Computed values

* orthorhombic Sc2Se3 (Fddd): HSE theoretical bandgap 1.46 eV [experimental value: band gap = 2.13 eV]
* RbAg2SbS4 (P3221): HSE theoretical bandgap 1.73 eV